Ru on GaAs(001)
functional: r²SCAN with HSE06 band edges
remark: this method failed a lab check: a barrier's change between two contacts on one III–V crystal; this method failed a lab check: a barrier's change between two nitrides or other such compounds on Si or Ge
electron injection barrier: 0.67 eV
hole injection barrier: 0.55 eV
expt.: Ru on GaAs: Schottky barrier for electrons 1.09 eV (single crystal, (100) face, n-type, electrochemically deposited metal, I-V)

NiSi deposited on ZnSe(001)
functional: r²SCAN with HSE06 band edges
remark: this method failed a lab check: a barrier's change between two contacts on one III–V crystal; this method failed a lab check: a barrier's change between two nitrides or other such compounds on Si or Ge
electron injection barrier: 0.68 eV
hole injection barrier: 1.61 eV

Fm-3m Pb(110) on Pna21 ZnSiN2(010)
functional: r²SCAN+rVV10 with HSE06 band edges
remark: this method failed a lab check: a barrier's change between two metals on one substrate
electron injection barrier: 2.42 eV
hole injection barrier: 2.46 eV

Fm3̄m LaH₂(111) deposited on P3̄m1 CaMg₂Sb₂(0001)
functional: r²SCAN+rVV10 with HSE06 band edges
remark: this method failed a lab check: a barrier's change between two metals on one substrate
electron injection barrier: 0.12 eV
hole injection barrier: 1.06 eV

C-for-As substitution at the Au/GaAs interface, Au(001) on GaAs(001), sheet concentration of 1.56×10¹⁴ atoms/cm²
functional: r2SCAN
remark: an idealized interface; this method failed its lab check on Si and Ge
electron Schottky barrier height: 0.72 eV
valence-band Schottky barrier: 0.24 eV

Ta(110) coating on Zr-terminated SrZrO₃(101)
functional: r²SCAN+rVV10 with HSE06 band edges
electron injection barrier: 1.50 eV

YAs deposited on Cd₂SeTe(001)
functional: r²SCAN with HSE06 band edges
remark: this method failed a lab check: a barrier's change between two contacts on one III–V crystal; this method failed a lab check: a barrier's change between two nitrides or other such compounds on Si or Ge
electron injection barrier: -0.03 eV
hole injection barrier: 1.13 eV

I4/mmm MoSi₂(110) deposited on P6₃/mmc Al₅C₃N(0001)
functional: r²SCAN+rVV10 with HSE06 band edges
remark: this method failed a lab check: a barrier's change between two metals on one substrate
electron injection barrier: 0.71 eV
hole injection barrier: 1.60 eV

TaNi₂ deposited on InGaP₂(001)
functional: r²SCAN with HSE06 band edges
remark: this method failed its lab check
electron injection barrier: 0.78 eV
hole injection barrier: 0.96 eV

Sb on InP(110)
functional: r²SCAN with HSE06 band edges
remark: this method failed a lab check: a barrier's change between two contacts on one III–V crystal; this method failed a lab check: a barrier's change between two nitrides or other such compounds on Si or Ge
electron injection barrier: 0.38 eV
hole injection barrier: 0.96 eV

Pm3̄m HfIr₃(111) deposited on P3̄m1 HfS₂(0001)
functional: r²SCAN+rVV10 with HSE06 band edges
remark: this method failed a lab check: a barrier's change between two metals on one substrate
electron injection barrier: 0.24 eV
hole injection barrier: 1.61 eV

Os(0001) coating on quartz-structured GeO₂(0001)
functional: r²SCAN+rVV10 with HSE06 band edges
electron injection barrier: 0.84 eV

interface between Sm₀.₆Al₀.₄O₁.₅ and 4H-SiC
functional: r²SCAN with hybrid band edges
remark: a learned potential made the glass; this method failed a lab check: barrier for electrons; 4f levels left out
conduction band offset (Sm₀.₆Al₀.₄O₁.₅ relative to 4H-SiC): 0.551 eV

Li(110) on AlN(11−20) (wurtzite structure)
functional: r²SCAN+rVV10 with HSE06 band edges
electron injection barrier: 2.37 eV

amorphous La0.7Si0.3O1.65 on GaN
functional: r²SCAN with hybrid band edges
remark: a learned potential made the glass; this method failed a lab check: barrier for electrons
conduction band offset (La₀.₇Si₀.₃O₁.₆₅ relative to GaN): 2.487 eV

RhBi on SiGe(110)
functional: r²SCAN with HSE06 band edges
remark: this method failed its lab check
electron injection barrier: 0.89 eV
hole injection barrier: 0.14 eV